r2SCAN+rVV10 run on monoclinic Tl2SiSe2S (C2/m, no. 12) finished: mean atomic volume = 27.8 A^3/atom